Simulation summary

TM predicts that Ba5SrS3I6 in Cm (remark: doubtful: it includes the strain energy of another functional's geometry) has an E_mix (ref. Sr₂SI₂ and Ba₂SI₂, both R-3m) of 3.310 meV per atom.